Simulation summary

rhombohedral RaPdI6 [R-3m] was studied in HLE17, where its density of states within about 0.2 eV of the Fermi energy equals 0.366 states/eV per atom. Within PBEsol, Na2HgSiS3Te [Cm] is found to have an electron band mass of 0.20 m_0. Within HSE06, Ca4AuCu [I422] (+2% biaxial strain in the (001) plane, other dimensions held) is found to have a theoretical bandgap of 0.0 eV. Within r²SCAN, monoclinic RbNaZnO2 [C2/c] is found to have a min. optical phonon freq. at Γ (imag. as negative) of 60.39 1/cm.